Computed values

LAK on r2SCAN geometries predicts that an In atom (bonded to 5 O and 1 H; to 6 O without the defect; 1.99 Å from the defect) at an O vacancy holding two H (charge +2; as one H on metal and a hydroxyl; the missing O was bonded to 3 In; nearest metals In at 1.9 Å, In at 2.3 Å, In at 2.7 Å, Zn at 3.3 Å and Zn at 3.4 Å) in amorphous In-Zn-O with In:Zn = 1:1 (remark: such values missed their lab check, which had only other elements; a learned potential made the glass; includes a lasting rearrangement of the glass; the sign means little, as η is near 1) has a quadrupole coupling C_Q of ¹¹⁵In of 109 MHz.
LAK on r2SCAN geometries gives an In atom (bonded to 5 O; 2.69 Å from the defect) at interstitial H (charge -1; as a hydroxyl; nearest metals Ga at 2.4 Å, Ga at 2.5 Å, In at 2.6 Å, In at 2.7 Å and Zn at 3.2 Å) in amorphous In-Ga-Zn oxide (In:Ga:Zn = 3:1:2) (remark: such values missed their lab check, which had only other elements; a learned potential made the glass; it may ionize in a larger cell; metals trap two of the electrons, and in HSE06 such forms are almost never as stable as charge +1; the sign means little, as η is near 1) a quadrupole coupling C_Q of ¹¹⁵In of 201 MHz.
LAK on r2SCAN geometries gives an In atom (bonded to 5 O; 3.23 Å from the defect) at two interstitial H from a split H2 (charge 0; as one H on metal and a hydroxyl; the metals nearest to either H are Zn at 1.7 Å, Zn at 1.7 Å, Zn at 2.3 Å, Ga at 2.4 Å and Ga at 2.6 Å) in low-density amorphous structure of InGaZnO$_{4}$ at 5.53 grams per cubic centimetre (remark: such values missed their lab check, which had only other elements; a learned potential made the glass) a quadrupole coupling C_Q of ¹¹⁵In of -181 MHz.
HSE06 on r2SCAN geometries predicts that an In atom (bonded to 5 O; 3.19 Å from the defect) at interstitial H (charge -1; as a hydroxyl; nearest metals Zn at 2.6 Å, Zn at 2.7 Å, Zn at 2.9 Å, Ga at 3.0 Å and In at 3.2 Å) in amorphous InGaZnO_x (In/Ga/Zn molar ratio 1/3/6) (remark: such values missed their lab check, which had only other elements; a learned potential made the glass; it may ionize in a larger cell; metals trap two of the electrons, and in HSE06 such forms are almost never as stable as charge +1; the sign means little, as η is near 1) has a quadrupole coupling C_Q of ¹¹⁵In of 129 MHz.
LAK on r2SCAN geometries gives an In atom (bonded to 6 O; 3.38 Å from the defect) at interstitial H (charge -1; as a hydroxyl; nearest metals In at 2.4 Å, In at 2.5 Å, Zn at 2.6 Å, Zn at 2.8 Å and In at 3.0 Å) in amorphous In-Zn-O with In:Zn = 1:3 (remark: such values missed their lab check, which had only other elements; a learned potential made the glass; it may ionize in a larger cell; metals trap two of the electrons, and in HSE06 such forms are almost never as stable as charge +1) a quadrupole coupling C_Q of ¹¹⁵In of -232 MHz.
r2SCAN with semicore states predicts that an In atom (bonded to 4 O at 2.03 to 2.09 Å) in amorphous In-Zn oxide (In:Zn = 2:1) (defect-free, quenched sample 8) (remark: such values missed their lab check, which had only other elements; a learned potential made the glass) has a quadrupole coupling C_Q of ¹¹⁵In of 274 MHz.
r2SCAN meta-GGA gives an In atom (bonded to 5 O; 3.47 Å from the defect) at interstitial H (charge +1; as a hydroxyl; nearest metals Ga at 2.2 Å, Ga at 2.4 Å, Zn at 2.5 Å, In at 3.0 Å and In at 3.0 Å) in amorphous InGaZnO_x (In/Ga/Zn molar ratio 3/2/1) (remark: such values missed their lab check, which had only other elements; a learned potential made the glass; the sign means little, as η is near 1) a quadrupole coupling C_Q of ¹¹⁵In of 190 MHz and a field-gradient asymmetry η of 0.95.
r2SCAN meta-GGA predicts that an In atom (neighbours O at 2.08, 2.13, 2.15, 2.18 and 2.21 Å; H at 1.89 Å; nearest metal Zn at 3.13 Å; 1.89 Å from the defect) at an O vacancy with one H 4.1 Å away (charge +1; as H on metal; the missing O was bonded to 4 In; the metals nearest to the vacant site are In at 2.2 Å, In at 2.3 Å, In at 2.5 Å, In at 2.7 Å and Zn at 2.9 Å) in amorphous In-Zn-O with In:Zn = 5:1 (remark: such values missed their lab check, which had only other elements; a learned potential made the glass) has a quadrupole coupling C_Q of ¹¹⁵In of 145 MHz and a field-gradient asymmetry η of 0.63.
HSE06 on r2SCAN geometries predicts that an In atom (bonded to 5 O; to 4 O without the defect; 3.41 Å from the defect) at an O vacancy (charge +2; the missing O was bonded to 1 In and 2 Ga; nearest metals In at 2.2 Å, Ga at 2.4 Å, Ga at 2.8 Å, In at 2.9 Å and In at 3.4 Å) in amorphous In-Ga-O with In:Ga = 1:1 (remark: such values missed their lab check, which had only other elements; a learned potential made the glass; includes a lasting rearrangement of the glass) has a quadrupole coupling C_Q of ¹¹⁵In of 303 MHz.
r2SCAN with semicore states gives an In atom (bonded to 6 O at 2.05 to 2.40 Å) in amorphous In-Ga oxide (In:Ga = 1:2) (defect-free, quenched sample 8) (remark: such values missed their lab check, which had only other elements; a learned potential made the glass) a quadrupole coupling C_Q of ¹¹⁵In of -308 MHz.
r2SCAN meta-GGA predicts that an In atom (bonded to 5 O; to 6 O without the defect; 3.95 Å from the defect) at an O vacancy holding two H (charge +2; as one H on metal and a hydroxyl; the missing O was bonded to 1 In and 2 Ga; nearest metals Ga at 1.8 Å, In at 2.2 Å, Ga at 2.5 Å, Ga at 3.4 Å and Ga at 3.8 Å) in amorphous InGaZnO_x (In/Ga/Zn molar ratio 2/3/1) (remark: such values missed their lab check, which had only other elements; a learned potential made the glass) has a quadrupole coupling C_Q of ¹¹⁵In of -119 MHz and a field-gradient asymmetry η of 0.76.
HSE06 on r2SCAN geometries gives an In atom (with a share of the trapped electrons; neighbours O at 2.18, 2.24 and 2.31 Å; nearest metal Ga at 3.09 Å; 2.82 Å from the defect) at interstitial H (charge -1; as a hydroxyl; nearest metals Ga at 2.3 Å, In at 2.4 Å, In at 2.5 Å, In at 2.7 Å and In at 2.8 Å) in amorphous In-Ga-O with In:Ga = 2:1 (remark: such values missed their lab check, which had only other elements; a learned potential made the glass; it may ionize in a larger cell; metals trap two of the electrons, and in HSE06 such forms are almost never as stable as charge +1) a quadrupole coupling C_Q of ¹¹⁵In of -334 MHz and a field-gradient asymmetry η of 0.35.
r2SCAN meta-GGA predicts that an In atom (bonded to 5 O and 1 H; to 6 O without the defect; 2.14 Å from the defect) at an O vacancy holding one H (charge +1; as H on metal; the missing O was bonded to 3 In and 1 Ga; nearest metals Ga at 1.8 Å, In at 2.2 Å, In at 2.5 Å, In at 2.8 Å and In at 3.6 Å) in amorphous InGaZnO_x (In/Ga/Zn molar ratio 10/1/1) (remark: such values missed their lab check, which had only other elements; a learned potential made the glass; the structure isn't a minimum in HSE06) has a quadrupole coupling C_Q of ¹¹⁵In of -199 MHz and a field-gradient asymmetry η of 0.89.
LAK on r2SCAN geometries predicts that an In atom (bonded to 6 O at 2.03 to 2.52 Å) in amorphous In-Ga-Zn oxide (In:Ga:Zn = 5:1:6) (defect-free, quenched sample 7) (remark: such values missed their lab check, which had only other elements; a learned potential made the glass) has a quadrupole coupling C_Q of ¹¹⁵In of 219 MHz.
r2SCAN with semicore states gives an In atom (bonded to 6 O at 2.12 to 2.41 Å) in amorphous In$_{2}$O$_{3}$ (defect-free, quenched sample 6) (remark: such values missed their lab check, which had only other elements; a learned potential made the glass) a quadrupole coupling C_Q of ¹¹⁵In of 142 MHz.
r2SCAN meta-GGA predicts that an In atom (bonded to 6 O; 3.67 Å from the defect) at interstitial H (charge +1; as a hydroxyl; nearest metals In at 2.6 Å, In at 2.6 Å, In at 2.6 Å, Ga at 2.7 Å and In at 2.8 Å) in amorphous InGaZnO_x (In/Ga/Zn molar ratio 3/1/1) (remark: such values missed their lab check, which had only other elements; a learned potential made the glass; includes a lasting rearrangement of the glass) has a quadrupole coupling C_Q of ¹¹⁵In of -152 MHz and a field-gradient asymmetry η of 0.51.
HSE06 on r2SCAN geometries gives an In atom (bonded to 5 O and 1 H; to 5 O without the defect; 1.96 Å from the defect) at an O vacancy holding two H (charge +2; as one H on metal and a hydroxyl; the missing O was bonded to 3 In and 1 Ga; nearest metals Ga at 2.0 Å, In at 2.1 Å, In at 2.2 Å, In at 2.4 Å and In at 3.6 Å) in amorphous In-Ga-O with In:Ga = 3:1 (remark: such values missed their lab check, which had only other elements; a learned potential made the glass; the sign means little, as η is near 1) a quadrupole coupling C_Q of ¹¹⁵In of -257 MHz.
HSE06 on r2SCAN geometries gives an In atom (with a share of the trapped electrons; neighbours O at 2.16, 2.17, 2.25, 2.26 and 2.61 Å; nearest metal Zn at 2.62 Å; 2.06 Å from the defect) at an O vacancy (charge 0; the missing O was bonded to 2 In and 1 Zn; nearest metals Zn at 1.3 Å, In at 2.1 Å, In at 2.2 Å, Ga at 2.9 Å and Ga at 3.0 Å) in amorphous InGaZnO_x (In/Ga/Zn molar ratio 2/1/3) (remark: such values missed their lab check, which had only other elements; a learned potential made the glass) a quadrupole coupling C_Q of ¹¹⁵In of 277 MHz and a field-gradient asymmetry η of 0.74.
LAK on r2SCAN geometries predicts that an In atom (bonded to 5 O; 3.41 Å from the defect) at an O vacancy holding two H (charge +2; as one H on metal and a hydroxyl; the missing O was bonded to 2 In, 1 Ga and 1 Zn; nearest metals In at 2.2 Å, Zn at 2.2 Å, In at 2.3 Å, Ga at 2.3 Å and In at 3.4 Å) in amorphous In-Ga-Zn oxide (In:Ga:Zn = 5:1:3) (remark: such values missed their lab check, which had only other elements; a learned potential made the glass) has a quadrupole coupling C_Q of ¹¹⁵In of 322 MHz.
HSE06 on r2SCAN geometries gives an In atom (with a share of the trapped electrons; neighbours O at 2.07, 2.18, 2.34 and 2.47 Å; nearest metal Ga at 2.64 Å; 1.81 Å from the defect) at an O vacancy (charge 0; the missing O was bonded to 1 In, 1 Ga and 1 Zn; nearest metals Ga at 1.5 Å, In at 1.8 Å, Zn at 2.5 Å, Ga at 3.3 Å and Ga at 3.5 Å) in amorphous InGaZnO_x (In/Ga/Zn molar ratio 1/4/1) (remark: such values missed their lab check, which had only other elements; a learned potential made the glass) a quadrupole coupling C_Q of ¹¹⁵In of -398 MHz and a field-gradient asymmetry η of 0.70.
HSE06 on r2SCAN geometries gives an In atom (bonded to 6 O; 3.06 Å from the defect) at interstitial H (charge -1; as a hydroxyl; nearest metals Zn at 2.4 Å, Zn at 2.5 Å, In at 2.9 Å, Zn at 3.0 Å and In at 3.1 Å) in amorphous In-Zn-O with In:Zn = 1:2 (remark: such values missed their lab check, which had only other elements; a learned potential made the glass; it may ionize in a larger cell; metals trap two of the electrons, and in HSE06 such forms are almost never as stable as charge +1; includes a lasting rearrangement of the glass) a quadrupole coupling C_Q of ¹¹⁵In of 151 MHz.